r2SCAN+rVV10 predicts that the etch step (*Ge)(*GeH)2GeH → the surface without it + GeH2(g) (GeH2 leaving, with its neighbour's H) on hydrogen-terminated germanium (110) with one Ge-H bond per top-layer atom (1.36 nm² slab model) (remark: for the first to leave a perfect terrace; its k-points omit Γ, so the gap may be too wide) has a vacuum-aligned highest occupied level of the product slab, free of gaseous products of -5.05 eV and an E_LUMO − E_vac of the slab (after the step, any gaseous product desorbed) of -4.39 eV.

DD-r2SCAN predicts that the Ge vacancy (V_Ge) in alpha-quartz germanium dioxide (P3₁21, no. 152) (total magnetization (μB): 0 for q = -2, 1 for q = -3, metastable minimum for q = -2) (remark: a lower electronic state was found; one charge is never the lowest (negative U); an unsure charge correction; from an extrapolated curve; such values missed their lab check) has a relaxation energy in charge state -3, from the equilibrium geometry of charge state -2 of 1.35 eV.

HSE06 on r2SCAN geometries predicts that a Zn atom (bonded to 4 O; 3.94 Å from the defect) at an O vacancy holding two H (charge 0; as two H on metals; the missing O was bonded to 4 Zn; nearest metals Zn at 1.7 Å, Zn at 2.0 Å, Zn at 2.1 Å, Zn at 2.6 Å and In at 3.1 Å) in amorphous In-Zn-O with In:Zn = 1:5 (remark: such values missed their lab check; a learned potential made the glass) has a C_Q(⁶⁷Zn) of -17.1 MHz.

r2SCAN on r2SCAN+rVV10 geometries gives a Cl atom (in ClMoO2; bonded to Mo) of reacted MoO2Cl2 (split into ClMoO2 (on W) and Cl (on W)) on W(110), with half a layer of O in threefold hollows (2×1) (coverage 0.88 per nm²) (remark: other products may be lower) a net Bader charge of the chlorine atom in the ground state of -0.49 e, an atoms-in-molecules (AIM) charge on Cl with the core vacancy present and its charge counted of 0.04 e and a number of electrons gained by the adsorbate on core-hole formation from Bader analysis, which overestimates the charge transfer of 0.75.

r2SCAN ΔSCF predicts that an O atom (neighbours Zn at 1.90 Å (which has 4 O), Zn at 1.92 Å (4 O), Zn at 1.96 Å (4 O), Zn at 2.34 Å (4 O); 2.35 Å from the defect) at an O vacancy (charge 0; the missing O was bonded to 1 Ga and 3 Zn; nearest metals Zn at 1.5 Å, Ga at 1.6 Å, Zn at 2.0 Å, Zn at 2.7 Å and Zn at 3.5 Å) in amorphous In-Ga-Zn-O (In:Ga:Zn = 1:3:6) (remark: not checked against measurements; a learned potential made the glass) has a ΔEB(O 1s) with respect to the pristine-film O average of -0.10 eV.

PBEsol on r2SCAN geometries predicts that Y diffusion by exchange with a vacancy in dititanium nitride (Ti₂N) (P4₂/mnm, no. 136) (substituting for Ti, as a complex with a vacant Ti site) (remark: the same calculation in r2SCAN missed its lab check) has an activation energy of diffusion at a fixed vacancy concentration of 2.06 eV.

r2SCAN+rVV10 predicts that Mg_2 on Ru(0001) with 1 ML of H in fcc hollows (lowest-energy flat-lying configuration) has a smallest Mg-Mg separation within the cluster of 2.88 Å, a distance to the nearest surface H atom of 2.03 Å, a net Hirshfeld spin moment of the cluster of 0.4 μ_B and a metal–support adhesion energy of the whole cluster, with the free cluster held in its adsorbed shape (positive if bound) of 3.51 eV.

harmonic transition-state theory on rev-vdW-DF2 predicts that the reaction Ru(dmbd)(CO)3* → Ru(dmbd)(CO)2* + CO* on Al-terminated RuAl(100) precovered with 22.3 Ru per nm² (1.61 nm² cell, dmbd: 2,3-dimethylbutadiene) (remark: this method missed its lab check on clean surfaces' barriers; an adsorbed state may be short-lived; it may split as it lands; the search may have missed a lower arrangement of the layer; may be too fast, as any rise to the separated fragments isn't counted) has a base-10 logarithm of the forward reaction rate constant in s⁻¹ at 200 °C of 11.2, a base-10 logarithm of the forward reaction rate constant in s⁻¹ at 300 °C of 11.6 and a base-10 logarithm of the forward reaction rate constant in s⁻¹ at 400 °C of 11.8.

LDA on r2SCAN+rVV10 geometries gives an m-HfO₂ (111) slab in vacuum (P21/c, 6 cation layers) (bare, 1 Si_Hf per 49 Å² cell, dopants in the middle layers) (remark: not checked against measurements) a reaction energy for Si doping from alpha-cristobalite, expelling monoclinic-phase HfO₂ of 1.835 eV per Si and a magnitude of the change in the vacuum-level step ΔE_vac due to doping of 0.26 eV.

DD-r2SCAN gives an Au substitutional on Ti (Au_Ti) in rutile (titanium dioxide) (net magnetization 0 μB (q = -1), 1 μB (q = -2)) (remark: depends on the cell's size; a lower state was found) a mass-weighted atomic displacement between the relaxed -1 and -2 charge states of 1.80 amu^½ Å and a ΔR_max between charge states -1 and -2 of 0.14 Å.

DD-r2SCAN gives Ca on Ga's site next to Zn on Ga's site in wurtzite GaN (P63mc) (in its lowest form at each charge) (remark: the pair may not be bound; not checked against measurements) a trace of the relaxation volume tensor for q = -2, EF at the VBM of 13.6 Å^3, a charge-state -2 relaxation volume, Fermi level pinned to the conduction band edge of 1.5 Å^3, a slope of defect formation energy vs. (001) biaxial tensile strain, charge state -2, Fermi level at VBM of -260 meV/%, a strain derivative of the defect formation energy for uniaxial stress along [100] (tensile strain positive), charge state -2, EF at the VBM, minimum over defect orientations of -89 meV/% and a maximum strain derivative of the defect formation energy over orientations, uniaxial tension along [100], charge state -2, Fermi level at the VBM of -83 meV/%.

ωB97X-D3(BJ) gives the Al(CH₃)₂Cl + SiH(CH₃)₃ → AlH(CH₃)Cl + Si(CH₃)₄ TS (ligand exchange, gas phase) (singlet pathway) a breaking aluminum–carbon bond distance of 2.02 Å, a MBO(Al–C) for the breaking bond of 0.75, a breaking silicon–hydrogen bond distance of 1.72 Å, a MBO(Si–H) for the breaking bond of 0.41, a forming Al–H bond length of 1.64 Å and a BO_Mayer(Al–H) of the forming bond of 0.48.

HSE06 on r2SCAN+rVV10 geometries gives zincblende GaN with 4.17% Cr cation substitution (fully relaxed, single Ga₄₆Cr₂N₄₈ SQS) (remark: not checked against measurements) a ΔE_VBM with respect to the wurtzite phase (aligned at anion sites) of 0.12 eV and a conduction-band offset relative to the wurtzite phase, aligned at the anions of -0.18 eV.

DD-PBE0 gives the Cl_O defect in a-In-Ga-Zn-O with a cation ratio of In:Ga:Zn = 1:1:2 (remark: a learned potential made the glass; not checked against measurements) a SD over sites of the energy of incorporation from ½Cl₂ into an existing oxygen vacancy (charge +2 before, +1 after, Fermi level at the conduction band edge) of 0.83 eV.

r2SCAN+rVV10 predicts that a PtS₂ monolayer on a polar CuGaP₂Se₆ monolayer (commensurate √3×√3/1×1 stack, 30° relative rotation, matching strain applied to the polar layer, its dipole moment directed towards PtS₂, which faces its copper side) (remark: not checked against measurements; the polarity is only the starting one, as the polar layer doesn't keep both) has an interlayer binding energy per unit area of 19.31 meV/Å², an interlayer separation measured between the facing planes of atoms of 3.090 Å, an out-of-plane electrostatic potential difference Δφ, vacuum above minus below of -0.402 V and a Δne (polar layer → PtS₂) of 12.04 ×10¹² cm⁻².

LAK ΔSCF on r2SCAN geometries predicts that an In atom (with a share of the trapped electrons; neighbours O at 2.15, 2.18, 2.20 and 2.47 Å; nearest metal Ga at 2.70 Å; 2.86 Å from the defect) at interstitial H (charge -1; as a hydroxyl; nearest metals Ga at 2.3 Å, Ga at 2.5 Å, In at 2.6 Å, Ga at 2.6 Å and In at 2.9 Å) in amorphous In-Ga oxide (In:Ga = 1:1) (remark: not checked against measurements; a learned potential made the glass; metals trap two of the electrons, and in HSE06 such forms are almost never as stable as charge +1; includes a lasting rearrangement of the glass; without the cell's charged background, about 0.2 eV higher per unit of positive charge) has a ΔEB(In 3d) with respect to the pristine-film In average of -0.05 eV.

transition-state theory with Eckart tunneling on PBE0-D3(BJ)//ωB97X-D3(BJ) (ωB97X-V for some structures) gives the gas-phase ligand exchange WCl6 + Al(N(CH3)2)3 → W(N(CH3)2)Cl5 + Al(N(CH3)2)2Cl (remark: not checked against measurements) a log10 rate constant (cm3 molecule-1 s-1, 100 °C, high-P limit) of -14.1, a log10 rate constant (cm3 molecule-1 s-1, 200 °C, high-P limit) of -14.3, a log10 rate constant (cm3 molecule-1 s-1, 300 °C, high-P limit) of -14.5 and a log10 rate constant (cm3 molecule-1 s-1, 400 °C, high-P limit) of -14.6.

HSE06 predicts that Ni in an interstitial position (Niᵢ) in monoclinic arsenic triselenide (remark: a lower state may be missing; this method missed its lab check on levels) has a zero-phonon line for hole capture in charge state 0 of 1.37 eV, a Franck–Condon relaxation energy on hole trapping by the 0 charge state of 0.69 eV, a luminescence peak if a centre of charge 0 captures a hole radiatively of 0.69 eV and an emission FWHM at room temperature for hole capture in charge state 0 of 0.45 eV.

HSE06-D3(BJ)//r2SCAN+rVV10 predicts that the reaction O-H* + WCl6 → O-WCl5* + HCl (first ligand exchange) on hydroxylated α-Al₂O₃(0001) slab carrying 15.3 bridging OH groups per square nanometre (lateral cell size 1.37 nm²) has a calculated electronic gap of the thin slab model with its surface states prior to the reaction step of 5.65 eV, a vacuum-referenced highest occupied level of the unreacted slab of -6.32 eV and a vacuum-aligned lowest empty level of the slab before the surface reaction of -0.67 eV.

PBEsol on rescaled r2SCAN geometries gives carbon trapped by the aluminum vacancy in Mo₃Al (Pm3̄n, no. 223) (C coordinated by 6 Mo) (remark: not checked against measurements) an Eb of interstitial C to the vacancy (no ZPE, Eb > 0 for attraction) of 2.05 eV and a trapping energy of interstitial carbon at the vacancy (positive if trapping is favourable, including r2SCAN zero-point energy) of 2.10 eV.

HSE06 gives a complex of substitutional Pt and Li in an interstitial position (Pt_Si–Liᵢ) in diamond cubic silicon (Fd3̄m, no. 227) (charge 0, spin 1/2, about C1 symmetry, nucleus: Si with 4 Si at 2.35 to 2.36 Å, 5.96 Å from the atom with the most spin, mean of 2 alike) (remark: the ground state is unsure; the isotropic part lacks core polarization) an isotropic hyperfine interaction with the ²⁹Si nucleus of -25.3 MHz and an axial component b of the ²⁹Si hyperfine tensor (A∥ = a + 2b) of -4.00 MHz.

HSE06//r2SCAN+rVV10 predicts that the removal of one surface atom as SiO(g) on 4H-polytype SiC(0001̄) with a single H on each top C atom, after it has adsorbed 2.0 O per nm² (A = 0.98 nm² per surface cell) (remark: not checked against measurements; a rebuilt layer, which a real surface needn't reach; an upper bound; on the hexagonally stacked one of this polytype's two terraces) has an E_removal (easiest site found, any ligands from the surface) of 4.73 eV.

r2SCAN+rVV10 predicts that (Ca, Nb) co-doped monoclinic HfO₂ (P21/c) with 6.25% Ca and 12.5% Nb on the cation sites (fully relaxed, single Hf₂₆Nb₄Ca₂O₆₄ SQS) has an average Z*_Born(Nb) of 6.06 e, an average Z*_Born(Hf) of 5.19 e, an average Z*_Born(Ca) of 2.56 e and an average Z*_Born(O) of -2.57 e.

ωB97M-V/C-PCM//B3LYP-D4 predicts that the aqueous oxidation of the In-N bond of InCl2(H2O)-NH2 (a cluster model of InN) by H2O2 (3 further explicit waters, etchant at 1 mol/L, multistep oxidation) (remark: this method missed its lab check; the change with temperature is unreliable; probably too high, as this functional overestimates saddles with a long O-O bond; the metal has fewer neighbors than in many solids, so may react far more easily than its film; the metal may hold too few waters; ωB97M-V's barriers on metals are below measured ones) has a log10(k_Eyring/s⁻¹) per bond at 80 °C with 1 mol/L etchant of -8.6.